crystal & case & method & remark & quadrupole coupling C_Q of ¹⁷O [MHz] \\
\hline
amorphous InGaZnO4 & O atom (bonded to 2 In, 1 Ga and 1 Zn; 3.69 Å from the defect) at an O vacancy holding one H (charge -1; as H on metal; the missing O was bonded to 1 In, 1 Ga and 1 Zn; nearest metals Ga at 1.4 Å, In at 1.7 Å, Zn at 2.2 Å, Zn at 3.3 Å and In at 3.5 Å) & HSE06 on r2SCAN geometries & such values missed their lab check; a learned potential made the glass; metals trap two of the electrons, and in HSE06 such forms are almost never as stable as charge +1 & -2.63 \\